First-principles data

Calculations on anatase hafnium oxide (at 300 K) with DFT (r2SCAN) yield a frequency below which heat is carried in 100 nm grains (50%) of 99 cm-1 and a frequency below which heat is carried in 100 nm grains (90%) of 297 cm-1. With r2SCAN+U, we obtain for γ-Fe2WO6 (at 300 K) a frequency below which heat is carried in 100 nm grains (50%) of 78 cm-1 and a frequency below which heat is carried in 100 nm grains (90%) of 248 cm-1. With DFT (r2SCAN), we obtain for BiMgVO5 [P21/c] (at 600 K) a frequency below which heat is carried in 100 nm grains (50%) of 46 cm-1 and a frequency below which heat is carried in 100 nm grains (90%) of 316 cm-1. Calculations on BaSrRhO3 [C2/m] (at 300 K) with DFT (r2SCAN) yield a frequency below which heat is carried in 100 nm grains (50%) of 78 cm-1 and a frequency below which heat is carried in 100 nm grains (90%) of 234 cm-1.